Compound, Space group, System, Theory, Result
HfRhAl2, "Cmcm, orthorhombic", -, DFT-r2SCAN, main component Vzz of the EFG tensor at Al 1.67 ×10²¹ V/m²; EFG asymmetry parameter η at the Al site 0.12; Al quadrupolar coupling magnitude 5.91 MHz; highest nuclear quadrupole resonance frequency of aluminum 1.77 MHz
MnGeTeO6, P312, -, r2SCAN+U, Ge quadrupolar coupling magnitude 9.82 MHz; highest nuclear quadrupole resonance frequency of germanium 1.64 MHz; main component Vzz of the EFG tensor at Te 4.36 ×10²¹ V/m²; EFG asymmetry parameter η at the Te site 0.00; main component Vzz of the EFG tensor at O -11.2 ×10²¹ V/m²; EFG asymmetry parameter η at the O site 0.75
Ac3Al2VO9, "P-3m1, trigonal", -, DFT-HSE06, calculated minimum vertical gap between the valence and conduction bands 3.01 eV; calculated band gap including spin-orbit coupling 2.90 eV
La8RuIr2Pd, P2/m, -, DFT-r2SCAN, product of resistivity and electron mean free path along the least favourable axis 28.6 ×10⁻¹⁶ Ω m²
CaRhGe3, "Cmmm, orthorhombic", -, DFT-r2SCAN, mean Bader charge on calcium atoms 1.42 e; mean Bader charge on rhodium atoms -0.94 e; mean Bader charge on germanium atoms -0.16 e
In2SiS3, "P-1, triclinic", -, r2SCAN + SOC, spin splitting of the valence band 0.00 meV; valence-band linear Rashba/Dresselhaus spin-splitting coefficient 0.00 eV Å; conduction-band spin splitting 0.00 meV; conduction band spin splitting parameter αc 0.00 eV Å
BaSr3Ag, Pm-3m, -, DFT-r2SCAN, imaginary part of the interband dielectric function at 0.5 eV 47; imaginary part of the interband dielectric function at 0.75 eV 30; imaginary part of the interband dielectric function at 1 eV 25; imaginary part of the interband dielectric function at 1.25 eV 18; imaginary part of the interband dielectric function at 1.5 eV 11; imaginary part of the interband dielectric function at 2 eV 7.5
PdAu8In2, C2/m, -, DFT-r2SCAN, ε′(633 nm) -12; imaginary permittivity ε″ at 633 nm 12
EuMnI4, "P2/m, monoclinic", -, DFT-HSE06, calculated VBM–CBM gap 2.57 eV
V4Ga3, "I4/mmm, tetragonal", -, DFT-r2SCAN, 3d-projected electron count per V site in the occupied bands 3.9; band center ε_3d − EF of occupied V states -1.23 eV; 4s-projected electron count per Ga site in the occupied bands 1.1; band center ε_4s − EF of occupied Ga states -6.42 eV; 4p-projected electron count per Ga site in the occupied bands 2.3; band center ε_4p − EF of occupied Ga states -3.13 eV
Mn3Pd12Te, "P4/mmm, tetragonal", -, DFT-r2SCAN, total DOS at the Fermi energy calculated with SOC 0.68 per eV per atom
RbUWO6, "Imma, orthorhombic", -, r2SCAN+U, main component Vzz of the EFG tensor at Rb -0.34 ×10²¹ V/m²; EFG asymmetry parameter η at the Rb site 0.22; Rb quadrupolar coupling magnitude 1.11 MHz; highest nuclear quadrupole resonance frequency of rubidium 0.560 MHz; main component Vzz of the EFG tensor at W 9.24 ×10²¹ V/m²; EFG asymmetry parameter η at the W site 0.25
Li3Y3USe8, "R-3m, rhombohedral", -, r2SCAN+rVV10, E(VB) − E(VB−1) in the spin channel of the valence-band maximum 0.00 eV
Ag2Mn2AlS6, "C2/m, monoclinic", -, DFT-r2SCAN, calculated energy gap for the semiconducting spin direction 1.23 eV
Tl4Ce3NpS8, "R-3m, rhombohedral", 237Np Mössbauer spectrum, r2SCAN+rVV10, Np isomer shift δ (vs. NpAl2) 21 mm/s
La7Zn3, "C2/m, monoclinic", -, DFT-r2SCAN, CIELAB lightness 87; a* -2; b* coordinate in CIELAB colour space 2; C* value in CIELAB color space 2
K3Gd(PO4)2, "P21/m, monoclinic", -, DFT-r2SCAN, 3p-projected electron count per P site in the occupied bands 1.1; mean energy of the filled phosphorus 3p states measured from the valence band edge -4.76 eV; 2p-projected electron count per O site in the occupied bands 5.1; mean energy of the filled oxygen 2p states measured from the valence band edge -2.41 eV
Co5PtS8, "F-43m, cubic", -, DFT-r2SCAN, 400–700 nm absorption cross section per volume of a sphere in water in the small-particle limit 16 μm²/μm³; 700–1350 nm absorption cross section per volume of a sphere in water in the small-particle limit 6.7 μm²/μm³
Y4Ir13Si9, "Pmmn, orthorhombic", -, DFT-r2SCAN, DOS(EF) 0.35 per eV per atom
Ti6RuAs2, "P-62m, hexagonal", -, DFT-r2SCAN, magnetic moment 0.14 μB per atom
Ti4Co3, R-3, -, DFT-r2SCAN, 3d-projected electron count per Ti site in the occupied bands 3.0; band center ε_3d − EF of occupied Ti states -2.05 eV; 3d-projected electron count per Co site in the occupied bands 7.8; band center ε_3d − EF of occupied Co states -2.58 eV
Ga3HfCl7, "Cm, monoclinic", -, r2SCAN+rVV10, mean Bader charge on gallium atoms 0.76 e; mean Bader charge on hafnium atoms 2.48 e; mean Bader charge on chlorine atoms -0.68 e
Y2Pd5Sn2, P4/mmm, -, DFT-r2SCAN, K0 113 GPa
Fr3Rb2AtO6, "C2/m, monoclinic", -, DFT-HSE06, calculated VBM–CBM gap 2.38 eV